{"compound": "intermetallic Pd3Cu4Au2", "space_group": "C2/m", "method": "r2SCAN meta-GGA", "44 component of the elastic stiffness tensor in Voigt notation [GPa]": 67.4, "55 component of the elastic stiffness tensor in Voigt notation [GPa]": 41.3, "66 component of the elastic stiffness tensor in Voigt notation [GPa]": 75.5, "15 component of the elastic stiffness tensor in Voigt notation [GPa]": 29.9, "25 component of the elastic stiffness tensor in Voigt notation [GPa]": -5.2, "35 component of the elastic stiffness tensor in Voigt notation [GPa]": -17.5}
{"compound": "UPt2Si2", "space_group": "P4/nmm", "method": "r2SCAN meta-GGA", "11 component of the elastic stiffness tensor in Voigt notation [GPa]": 257, "12 component of the elastic stiffness tensor in Voigt notation [GPa]": 104, "13 component of the elastic stiffness tensor in Voigt notation [GPa]": 132, "33 component of the elastic stiffness tensor in Voigt notation [GPa]": 267, "44 component of the elastic stiffness tensor in Voigt notation [GPa]": 67.1, "66 component of the elastic stiffness tensor in Voigt notation [GPa]": 30.6}